First-principles data

HSE06 gives substitutional Ga on the Al site near the interface of Al2O3 on cation-terminated In0.5Ga0.5As(001) (3.3 Å into the amorphous Al2O3 from interface 2, the lower cation-terminated (001) face of In0.5Ga0.5As against Al2O3, at a site bonded to 5 O) (remark: one site in one model; shallow levels aren't counted; includes a wider rearrangement of the stack) a stable charge across the gap of In0.5Ga0.5As of 0.00 e.